[DFT-PBE] RbNaH2O2 (space group Pm, #6): computed band gap = 2.66 eV
[HSE06@PBE] sphalerite (zinc(II) sulfide), +1.5% (001) biaxial strain: computed band gap = 3.04 eV; vs measured: unstrained ZnS (β, F-43m): band gap = 3.6 eV (0 K)
[HSE06@PBE] thenardite (anhydrous sodium sulfate) (space group Fddd, #70): computed band gap = 7.16 eV
[PBE0@PBE] beta-Ge3N4 (space group P63/m), -1% biaxial strain in the (0001) plane: computed band gap = 4.23 eV